First-principles data

| crystal | space group | case | functional | remark | result |
|---|---|---|---|---|---|
| Al$_{2}$Rh$_{3}$W | - | slab model of the (101) surface, about 11 Å thick ({301} on the underlying tetragonal axes), with Co for the outermost Al | hybrid DFT (HSE06) | - | N(E) within ~0.2 eV of E$_{F}$ 0.317 states/eV per atom; spin polarisation in the vicinity of the Fermi level 6.07 %; highest spin magnetic moment among all atomic sites 2.558 Bohr magnetons |
| hexagonal Au$_{3}$LiNa$_{2}$ | P6$_{3}$/mmc | Ag replacing Na, 1 in 12 | BLYP | doubtful: it includes the strain energy of another functional's geometry | substitution energy 0.87 eV |
| LaPtAl | Pnma | - | hybrid DFT (HSE06) | - | N(E) within ~0.4 eV of E$_{F}$ 0.384 states/eV per atom |
| TaNbCo4Ga2 | P4/mmm | - | DFT (PBEsol) | - | E$_{mix}$ (ref. TaCo$_{2}$Ga and NbCo$_{2}$Ga, both Fm$\bar{3}$m) -0.397 meV atom⁻¹ |
| Y2Co17 | R-3m | - | DFT (PBEsol) | - | N(E) within ~0.4 eV of E$_{F}$ 1.144 states/eV per atom; spin polarisation in the vicinity of the Fermi level -62.90 %; highest spin magnetic moment among all atomic sites 1.683 Bohr magnetons |
| monoclinic Hg$_{2}$CdSeTe$_{2}$ | C2 | Al replacing Cd, 1 in 4 | DFT (r2SCAN) | - | lattice parameter a 7.528 angstrom; lattice constant b 4.692 angstrom; lattice constant c 10.45 angstrom; mean distance between the dopant and its 4 nearest neighbours 2.659 angstrom; ΔV$_{atom}$/V$_{atom}$ -2.336 % |
| Nb2Ru | P-3m1 | (10-10) surface, 11.7 Å film | MS1 | - | vacuum work function 3.81 eV |
| Ba2SrAlO | P4/mmm | - | vdW-DF3-opt1 | - | N(E) within ~0.4 eV of E$_{F}$ 0.675 states/eV per atom |
| monoclinic Al$_{2}$Cu$_{3}$Co$_{2}$ | C2/m | - | MGGAC | - | N(E) within ~0.4 eV of E$_{F}$ 0.555 states/eV per atom |
| monoclinic In$_{3}$Zn$_{8}$La$_{3}$ | C2/m | Cd replacing In (8-fold site), 1 in 6 | r²SCAN+SOC | doubtful: it includes the strain energy of another functional's geometry | substitution energy 0.24 eV |
| orthorhombic HgPd$_{2}$MgSr | F222 | - | AM05 | - | N(E) within ~0.4 eV of E$_{F}$ 0.363 states/eV per atom |
| ScPtGa | P-6m2 | Mg substituting for Sc, 1 in 12 | hybrid DFT (HSE06) | - | N(E) within ~0.4 eV of E$_{F}$ 0.424 states/eV per atom |
| rhombohedral MoTiC | R3m | B replacing C (site 2 of 2), 1 in 8 | MS-B86bl | - | N(E) within ~0.4 eV of E$_{F}$ 0.731 states/eV per atom |
| hexagonal ditungsten nitride | P6$_{3}$/mmc | neutral Xe interstitial, 24-atom cell | rMS-RPBEl | - | N(E) within ~0.4 eV of E$_{F}$ 0.388 states/eV per atom |
| trigonal Al$_{2}$BPAs$_{2}$ | P3m1 | - | DFT (PBEsol) | - | electron band mass 0.17 m0 |
| titanite-type AlCaSiO$_{4}$F | - | Ge replacing Al, 1 in 6 | PBEsol+U | - | net magnetic moment of the simulation cell (spin only) 1 Bohr magnetons; highest spin magnetic moment among all atomic sites 0.345 Bohr magnetons |